Computed values

With r2SCAN+rVV10, we obtain for cubic La₂O₃(110) covered by tetragonal MoSi₂(001) a minimum distance across the interface d_min of 1.64 Å and an interfacial dipole of 2.56 eV.
Calculations on Im-3m W(110) on Cmc21 Ge2ON2(110) with r2SCAN+rVV10 yield a minimum distance across the interface d_min of 1.97 Å and an interfacial dipole of 0.18 eV.
With r2SCAN+rVV10, we obtain for orthorhombic LaAsTe(101) covered by orthorhombic Cr₃C₂(101) a minimum distance across the interface d_min of 2.38 Å and an interfacial dipole of 0.60 eV.
With r2SCAN+rVV10, we obtain for zircon-type TbAsO₄(110) covered by hexagonal HfB₂(101̄1) a minimum distance across the interface d_min of 1.45 Å and an interfacial dipole of -0.97 eV.
With r2SCAN+rVV10, we obtain for orthorhombic SrZnO₂(001) covered by rhombohedral Pt₃Te₄(0001) a minimum distance across the interface d_min of 2.95 Å and an interfacial dipole of 0.19 eV.
Calculations on quartz-type AlAsO₄(011̄2) covered by tetragonal NbAs(001) with r2SCAN+rVV10 yield a minimum distance across the interface d_min of 2.12 Å and an interfacial dipole of -1.07 eV.
With r2SCAN+rVV10, we obtain for orthorhombic CoAsS(010) covered by MAX-phase Zr₂InN(0001) a minimum distance across the interface d_min of 2.38 Å and an interfacial dipole of -0.40 eV.
Calculations on α-Zn₂SiO₄(112̄0) covered by tetragonal V₈N(100) with r2SCAN+rVV10 yield a minimum distance across the interface d_min of 1.93 Å and an interfacial dipole of -0.88 eV.